| Compound | Space group | System | Theory | Volume [Å³/atom] |
|---|---|---|---|---|
| Cs2NbI6 | Fm-3m | +2.4% biaxial strain in the (110) plane | r2SCAN | 45.6 |